{"compound": "Y5GaSiS3", "space_group": "Cm", "method": "DFT (r2SCAN)", "formation energy [eV per atom]": -1.71}
{"compound": "SnAu₆Pd₃", "space_group": "Cmmm, #65", "method": "r2SCAN+rVV10", "formation energy [eV per atom]": -0.20}
{"compound": "SrRbCl₃", "space_group": "R3̄, #148", "method": "r2SCAN+rVV10", "formation energy [eV per atom]": -2.63}
{"compound": "MoIn₃₀YSe₄₀S₈", "space_group": "P1, #1", "method": "r2SCAN+rVV10", "formation energy [eV per atom]": -0.66}
{"compound": "Pb₂Pt₃Pd₃Si", "space_group": "P6̄2m, #189", "method": "DFT (r2SCAN)", "formation energy [eV per atom]": -0.39}
{"compound": "Ac2MgSiN4", "space_group": "P21/m", "method": "DFT (r2SCAN)", "formation energy [eV per atom]": -1.36}
{"compound": "CsAgHg2Si2Te6", "space_group": "P-1", "method": "r2SCAN+rVV10", "formation energy [eV per atom]": -0.30}
{"compound": "Al₂ScAsTe₃", "space_group": "P3m1, #156", "method": "r2SCAN+rVV10", "formation energy [eV per atom]": -0.86}